First-principles data

STO in P21/m
functional: PBEsol+DMFT
long-time d-shell moment in the paramagnet (maximum over sites): 0.022 μ_B
highest instantaneous on-site magnetic moment of the d electrons: 1.197 μ_B

Ni2Te in Cmcm, (010)-plane biaxial strain: +1.5%
functional: PBEsol+DMFT
long-time d-shell moment in the paramagnet (maximum over sites): 0.172 μ_B
highest instantaneous on-site magnetic moment of the d electrons: 1.013 μ_B
quasiparticle mass renormalization: 1.594

NbAu in Cmme
functional: PBEsol+DMFT
long-time d-shell moment in the paramagnet (maximum over sites): 0.083 μ_B
highest instantaneous on-site magnetic moment of the d electrons: 1.736 μ_B
quasiparticle mass renormalization: 1.081

Zr2VFe3 in R-3m
functional: PBEsol+DMFT
long-time d-shell moment in the paramagnet (maximum over sites): 0.782 μ_B
highest instantaneous on-site magnetic moment of the d electrons: 1.983 μ_B
quasiparticle mass renormalization: 1.871

HfZrCo4 in F-43m
functional: PBEsol+DMFT
long-time d-shell moment in the paramagnet (maximum over sites): 0.247 μ_B
highest instantaneous on-site magnetic moment of the d electrons: 1.477 μ_B
quasiparticle mass renormalization: 1.417

TiGeTe in P4/nmm
functional: PBEsol+DMFT
long-time d-shell moment in the paramagnet (maximum over sites): 0.095 μ_B
highest instantaneous on-site magnetic moment of the d electrons: 1.621 μ_B
quasiparticle mass renormalization: 1.118

CaMnF6 in R-3
functional: PBEsol+DMFT
long-time d-shell moment in the paramagnet (maximum over sites): 2.944 μ_B
highest instantaneous on-site magnetic moment of the d electrons: 3.093 μ_B

1T-niobium disulfide in P-3m1
functional: PBEsol+DMFT
long-time d-shell moment in the paramagnet (maximum over sites): 0.140 μ_B
highest instantaneous on-site magnetic moment of the d electrons: 1.675 μ_B
quasiparticle mass renormalization: 1.111